crystal	system	method	remark	result
amorphous Ga-Zn-O with Ga:Zn = 1:2	Zn atom (bonded to 4 O at 1.92 to 1.98 Å) (the lower in coupling of 2 such), defect-free, quenched sample 6	HSE06 on r²SCAN geometries	such values missed their lab check; a learned potential made the glass	⁶⁷Zn NMR quadrupolar coupling parameter C_Q 8.1 MHz
amorphous In-Zn-O with In:Zn = 1:2	Zn atom (bonded to 4 O; 2.73 Å from the defect) at an O vacancy holding one H (charge +1; as H on metal; the missing O was bonded to 2 In and 2 Zn; nearest metals Zn at 1.9 Å, In at 2.1 Å, In at 2.2 Å, Zn at 2.7 Å and Zn at 3.4 Å)	DFT-r2SCAN	such values missed their lab check; a learned potential made the glass; includes a lasting rearrangement of the glass	⁶⁷Zn NMR quadrupolar coupling parameter C_Q 26.6 MHz; electric field gradient asymmetry parameter 0.27
amorphous Ga-Zn-O with Ga:Zn = 1:5	Zn atom (bonded to 5 O at 1.93 to 2.49 Å), defect-free, quenched sample 7	HSE06 on r²SCAN geometries	such values missed their lab check; a learned potential made the glass	⁶⁷Zn NMR quadrupolar coupling parameter C_Q -30.0 MHz
amorphous In-Zn-O with In:Zn = 1:5	Zn atom (bonded to 5 O; 2.56 Å from the defect) at interstitial H (charge +1; as a hydroxyl; nearest metals Zn at 2.2 Å, Zn at 2.4 Å, Zn at 2.5 Å, Zn at 2.6 Å and Zn at 3.0 Å)	LAK on r²SCAN geometries	such values missed their lab check; a learned potential made the glass; includes a lasting rearrangement of the glass	⁶⁷Zn NMR quadrupolar coupling parameter C_Q 9.4 MHz
amorphous Ga-Zn-O with Ga:Zn = 1:1	Zn atom (bonded to 5 O at 1.93 to 2.28 Å), defect-free, quenched sample 5	HSE06 on r²SCAN geometries	such values missed their lab check; a learned potential made the glass	⁶⁷Zn NMR quadrupolar coupling parameter C_Q 20.5 MHz